Computed values

A titanium dopant on a tungsten site in Ba2WO5 (Pnma) (1 in 4) was studied in PBEsol, where its substitution energy equals 2.1 eV.
Mg2Ni3As (R-3m) was studied in r2SCAN, where its DOS near EF (about ±0.4 eV) equals 0.474 states/eV per atom.
Within vdW-DF2, a neutral rhodium-on-palladium antisite defect in RhPdZnGa (P4mm) (32-atom cell, from the pure elements) (remark: doubtful: it includes the strain energy of another functional's geometry) is found to have an energy of formation of -0.4 eV.
Ca2Zr3O8(100) (C2/m) (15.7 Å film) was studied in SG4 (remark: doubtful: it includes the strain energy of another functional's geometry), where its γ_surf equals 0.7 J/m^2.
Within r2SCAN, NpPt(010) (Cmcm) (15.4 Å film) (remark: doubtful: the cells may be in different spin or electronic states, so their differences needn't come from the stated change) is found to have a DOS near EF (about ±0.2 eV) of 1.258 states/eV per atom, a spin polarization P close to the Fermi level of 55.98 % and a largest atomic spin magnetic moment of 3.995 Bohr magnetons.
Within PBEsol, RhNi4Al5 (P4/mmm) is found to have a DOS near EF (about ±0.2 eV) of 0.385 states/eV per atom.
Within PBEsol, neutral interstitial argon in Ba4ZnAl (P4/mmm) (24-atom cell, from the pure elements) is found to have an energy of formation of 1.5 eV.
MgCd3TeSe3 (P1) was studied in HSE12, where its calculated energy gap equals 1.9 eV.
Within PBEsol, a (0001) surface slab of Ir4Co (about 11 Å thick ({111} on the underlying cubic axes), with Pt for the outermost Ir) is found to have a calculated energy gap of 0.0 eV.
Within PBEsol, a (100) surface slab of TlHF2 (about 9 Å thick (on the ordered crystal's own axes), with Br for the outermost F) is found to have a z_max − z_min of the atomic positions of 9.389 angstrom and a separation between a replacement atom and the closest atom in the rest of the thin film of 1.893 angstrom.
Within PBEsol, Co4Ga3Ge (P4/mmm) (remark: without LO-TO splitting) is found to have a highest phonon wavenumber at q = 0 (without LO–TO splitting) of 246 1/cm.
Neutral interstitial helium in CaZn (Cmcm) (24-atom cell, Zn-rich) was studied in PBEsol, where its energy of formation equals 1.0 eV.
Within r2SCAN, an indium dopant on a gallium site in Ca5Ga2Al (Fmmm) (1 in 8) is found to have a lattice parameter a of 11.41 angstrom, a b-axis lattice constant of 11.39 angstrom, a unit-cell edge length c of 14.87 angstrom, an average nearest-neighbor distance at the doped site of 2.640 angstrom and a change in cell volume per atom of 1.064 %.
A neutral oxygen vacancy defect (site 4 of 4) in kaliochalcite (KH3Cu2S2O10) (36-atom cell) was studied in HISS (remark: doubtful), where its calculated widest DOS gap near the Fermi level EF equals 3.679 eV.
A tellurium dopant on an iodine site (next to 4 K and 2 Na) in K3Na2I5 (Immm) (1 in 15) was studied in PBEsol, where its total spin moment per cell equals 1 Bohr magnetons and its largest atomic spin magnetic moment equals 0.535 Bohr magnetons.
An arsenic dopant on a silicon site (next to 2 Si and 6 Zr) in ZrSi2 (C2/c) (1 in 20) was studied in HSE06, where its DOS near EF (about ±0.4 eV) equals 0.255 states/eV per atom.